Computed values

According to HSE06 hybrid DFT, O at the C position (site 3 of 5) in HfZr3MoC5 in R3m (1 in 15) has a substitution energy of -4.34 eV.
According to DFT-LDA, CaAu2AgZn2 in P-3m1 has a density of states within about 0.2 eV of the Fermi level of 0.354 states/eV per atom.
At the r2SCAN meta-GGA level, the (001) face of Sr8Ag in I4/mmm (4.4 Å film) (remark: doubtful) shows a density of states within about 0.2 eV of the Fermi level of 1.140 states/eV per atom.
According to HSE06 hybrid DFT, TiNbCoSi2 in C2/m has an energy of formation of -0.71 eV per atom.
At the HSE06 hybrid DFT level, Ta2Se in P4/nmm shows a density of states within about 0.4 eV of the Fermi level of 0.495 states/eV per atom.
At the AM05 level, a neutral Cs vacancy in CsMgBr3 in P63/mmc (30-atom cell) shows a theoretical widest gap near the Fermi level of 4.273 eV and a theoretical gap between filled and empty levels of 0.000 eV.
Measurements on Bi2Te2S (R-3m) find a = 4.238, c = 29.589 Å (tetradymite). At the rVV10 level, tetradymite (Bi2Te2S) in R-3m shows a lattice constant a of 4.336 Å and a lattice constant c of 30.30 Å.
At the DFT (PBEsol) level, the (100) face of Sr2Cu2Zn in Immm (6.3 Å film) shows a surface energy of 0.76 J/m².